Within DFT (r2SCAN), orthorhombic AlMgON (Pca2₁, #29) is found to have a G-modulus of 84 GPa and a tensile modulus of 214 GPa.
Within DFT (r2SCAN), monoclinic calcium titanium oxide Ca₂Ti₃O₈ (C2/m, #12) is found to have a G-modulus of 58 GPa and a tensile modulus of 153 GPa.
cubic ordered GaSb₀.₁₂₅P₀.₈₇₅ (F4̄3m, #216) was studied in DFT (r2SCAN), where its G-modulus equals 53 GPa and its tensile modulus equals 131 GPa.
Within r²SCAN+rVV10, tetragonal intermetallic SrNi₄Sn₂ (I4/mcm, #140) is found to have a G-modulus of 40 GPa and a tensile modulus of 108 GPa.
Within DFT (r2SCAN), Cd4OF6 (P42/nmc) is found to have a G-modulus of 33 GPa and a tensile modulus of 89 GPa.
orthorhombic intermetallic Y₄Zn₃Ga (Pmm2, #25) was studied in DFT (r2SCAN), where its G-modulus equals 36 GPa and its tensile modulus equals 91 GPa.
Within DFT (r2SCAN), monoclinic thallium copper hafnium sulfide Tl₂Cu₂HfS₄ (C2/m, #12) is found to have a G-modulus of 24 GPa and a tensile modulus of 61 GPa.
Within r²SCAN+rVV10, monoclinic Sc₅GeTe₄ (C2/m, #12) is found to have a G-modulus of 42 GPa and a tensile modulus of 105 GPa.
LiNiVO4 (P4122) was studied in r²SCAN+U, where its G-modulus equals 73 GPa and its tensile modulus equals 185 GPa.
Ca14CdZnO16 (Pmmm) was studied in r²SCAN+U, where its G-modulus equals 79 GPa and its tensile modulus equals 195 GPa.
Within r²SCAN+rVV10, tetragonal radium bismuth oxide Ra₄Bi₂O (I4mm, #107) is found to have a G-modulus of 18 GPa and a tensile modulus of 46 GPa.
Within r²SCAN+rVV10, double perovskite In₂MnNiO₆ is found to have a G-modulus of 88 GPa and a tensile modulus of 232 GPa.
CoBe (Pm-3m) was studied in DFT (r2SCAN), where its G-modulus equals 120 GPa and its tensile modulus equals 302 GPa.
trigonal rubidium niobium selenide RbNb₆Se₈ (P3̄, #147) was studied in r²SCAN+rVV10, where its G-modulus equals 55 GPa and its tensile modulus equals 137 GPa.
tetragonal ordered Mg₀.₈Zn₀.₂O (I4/m, #87) was studied in r²SCAN+rVV10, where its G-modulus equals 123 GPa and its tensile modulus equals 299 GPa.
Within DFT (r2SCAN), monoclinic tantalum vanadium carbide TaV₅C₄ (C2/m, #12) is found to have a G-modulus of 121 GPa and a tensile modulus of 312 GPa.
orthorhombic Sc₅Ge₂Se₂ (Cmce, #64) was studied in DFT (r2SCAN), where its G-modulus equals 47 GPa and its tensile modulus equals 118 GPa.
monoclinic intermetallic CsPt₂Bi₂ (C2/m, #12) was studied in r²SCAN+rVV10, where its G-modulus equals 15 GPa and its tensile modulus equals 38 GPa.
monoclinic intermetallic Li₅Mg₂Ag₅ (C2/m, #12) was studied in DFT (r2SCAN), where its G-modulus equals 13 GPa and its tensile modulus equals 35 GPa.
Within r²SCAN+rVV10, monoclinic cesium magnesium tin phosphide Cs₂Mg₃SnP₄ (Cm, #8) is found to have a G-modulus of 24 GPa and a tensile modulus of 60 GPa.
orthorhombic strontium bismuth oxide Sr₃Bi₂O (Cmcm, #63) was studied in DFT (r2SCAN), where its G-modulus equals 22 GPa and its tensile modulus equals 56 GPa.
Within DFT (r2SCAN), orthorhombic Re₂YSiC (Pnma, #62) is found to have a G-modulus of 95 GPa and a tensile modulus of 249 GPa.
Within r²SCAN+rVV10, Zn2Si2As3P (C2) is found to have a G-modulus of 51 GPa and a tensile modulus of 128 GPa.
Ni4SnGeO8 (Immm) was studied in r²SCAN+U, where its G-modulus equals 83 GPa and its tensile modulus equals 209 GPa.
hexagonal cobalt silicide Co₂Si₃ (P6₃/mmc, #194) was studied in DFT (r2SCAN), where its G-modulus equals 71 GPa and its tensile modulus equals 189 GPa.
trigonal sodium calcium bismuth fluoride NaCaBiF₆ (P3, #143) was studied in DFT (r2SCAN), where its G-modulus equals 41 GPa and its tensile modulus equals 105 GPa.
Fe2Co3Ga (P-3m1) was studied in DFT (r2SCAN), where its G-modulus equals 112 GPa and its tensile modulus equals 286 GPa.
Within r²SCAN+D4, Bi4GeS4 (P-3m1) is found to have a G-modulus of 16 GPa and a tensile modulus of 42 GPa.
rhombohedral BaMg₂P₂O₈ (R3̄, #148) was studied in DFT (r2SCAN), where its G-modulus equals 56 GPa and its tensile modulus equals 135 GPa.
tetragonal Ni₆SiAs (P4/mmm, #123) was studied in DFT (r2SCAN), where its G-modulus equals 95 GPa and its tensile modulus equals 250 GPa.
hexagonal intermetallic MgMn₂ (P6₃/mmc, #194) was studied in DFT (r2SCAN), where its G-modulus equals 50 GPa and its tensile modulus equals 114 GPa.
Within r²SCAN+rVV10, cubic ordered Mg₀.₁₂₅Hg₀.₈₇₅Te (F4̄3m, #216) is found to have a G-modulus of 13 GPa and a tensile modulus of 36 GPa.